DFT results

formula & theory & calculated E$_{g}$ [eV] & measured \\
\hline
8H-SZn & HSE06@PBE & 3.34 & band gap 3.83 eV (8H) \\